Computed values

HSE06 run on radium mercury oxide (RaHgO2) (R-3m, rhombohedral) finished: computed bandgap = 3.6 eV
HSE06 run on cesium palladium protactinium telluride (CsPdPaTe3) (P2_1/m, monoclinic) finished: computed bandgap = 0.0 eV
HSE06 run on francium fluoride (FrF3) (P2_12_12_1, orthorhombic) finished: computed bandgap = 4.2 eV
r2SCAN run on barium platinum phosphide (BaPt3P3) (Pm-3n, cubic) finished: computed bandgap = 0.0 eV
HSE06 run on K3EuSi2O7 (P6_3/mmc, hexagonal) finished: computed bandgap = 3.5 eV
HSE06 run on C4H12N2O10Se2V2 (P2_1/c, monoclinic) finished: computed bandgap = 4.2 eV
r2SCAN run on LaPt3Sn intermetallic (I4mm, tetragonal) finished: computed bandgap = 0.0 eV
HSE06 run on C15H11BrO3S (P-1, triclinic) finished: computed bandgap = 3.9 eV
r2SCAN run on aluminum vanadium selenide (AlV4Se8) (F-43m, cubic) finished: computed bandgap = 0.0 eV
HSE06 run on double perovskite Ba2YReO6 finished: computed bandgap = 0.4 eV
r2SCAN run on lanthanum palladium gold phosphide (La2Pd4AuP3) (P-4m2, tetragonal) finished: computed bandgap = 0.0 eV
r2SCAN run on Ni8Pt6Ga (P-1) finished: computed bandgap = 0.0 eV
HSE06 run on NaFeF3 (Cmcm) finished: computed bandgap = 3.8 eV
HSE06 run on potassium thallium molybdenum chloride (K2TlMoCl8) (P2/m, monoclinic) finished: computed bandgap = 1.7 eV
HSE06 run on potassium sodium uranium fluoride (KNa2UF6) (R3, rhombohedral) finished: computed bandgap = 2.1 eV
r2SCAN run on sodium platinum fluoride (Na2PtF6) (P4_2/mnm, tetragonal) finished: computed bandgap = 3.2 eV
r2SCAN run on TaVW4Mo2 intermetallic (P-4m2, tetragonal) finished: computed bandgap = 0.0 eV
r²SCAN+U run on NaMo2(PO4)3 (C2, monoclinic) finished: computed bandgap = 1.5 eV
HSE06 run on BiSbS3 (Pnma, orthorhombic) finished: computed bandgap = 1.9 eV
HSE06 run on Cd3GeCl8 (R-3m) finished: computed bandgap = 3.8 eV
HSE06 run on Pu3AsO3 (R-3) finished: computed bandgap = 0.1 eV
HSE06 run on eakerite (Ca2Al2SnSi6O18(OH)2·2H2O) finished: computed bandgap = 6.4 eV
HSE06 run on europium hafnium antimonide (EuHfSb2) (R-3m, rhombohedral) finished: computed bandgap = 0.0 eV
HSE06 run on YUSi2O8 (I-4m2, tetragonal) finished: computed bandgap = 3.2 eV
HSE06 run on GaTeI (Pmn2_1, orthorhombic) finished: computed bandgap = 2.3 eV
r2SCAN run on Sr4Ir2Zn3 intermetallic (C2/m, monoclinic) finished: computed bandgap = 0.0 eV
r2SCAN run on MgZrIn2 intermetallic (I4/mmm, tetragonal) finished: computed bandgap = 0.0 eV
r²SCAN+rVV10 run on ordered GaI0.8Br0.2 (I4, tetragonal) finished: computed bandgap = 1.5 eV
r2SCAN run on LaNi3In2 intermetallic (P-62m, hexagonal) finished: computed bandgap = 0.0 eV
HSE06 run on AgMnP2Se6 (C2, monoclinic) finished: computed bandgap = 0.0 eV
HSE06 run on barium cobalt scandium oxide (Ba3CoScO6) (R-3c, rhombohedral) finished: computed bandgap = 4.5 eV
HSE06 run on V3SbO9 (Cc, monoclinic) finished: computed bandgap = 3.0 eV